Computed values

Task: estimate the r2SCAN result for an W atom inserted into amorphous Si2N2O (q = +3, ensemble mean over amorphous models, lowest-energy site in each) (remark: this method missed its lab check; a learned potential made the glass; the guest binds to a flaw of the glass in some cells).
Answer: first-neighbour distance of the W atom 1.83 Å

Task: estimate the r2SCAN result for W_Ge at the 90° Shockley partial in cubic germanium (space group Fd-3m) (Burgers vector 1/6⟨112⟩, line along ⟨110⟩, glide plane (111), core structure: glide set, with the double-period reconstruction, one defect per 16.1 Å of line).
Answer: nearest-neighbor distance of W at the dislocation core, charge state -1 2.39 Å, Löwdin atomic charge of W at the dislocation core (defect charge state -1) 0.42 e, Hirshfeld moment on the W atom at the dislocation core (q = -1) 0.81 μB, separation between the most favourable binding site and the centre of the dislocation core in charge state -1 0.2 Å and excess Voronoi volume of its most stable site in the clean dislocation core, for charge state -1 2.6 %

Task: estimate the r2SCAN result for an W atom inserted into amorphous GeSe (q = +2, ensemble mean over amorphous models, lowest-energy site in each) (remark: this method missed its lab check; a learned potential made the glass; charge or spin leaves the guest in some cells; an electronic state is unsure).
Answer: first-neighbour distance of the W atom 2.48 Å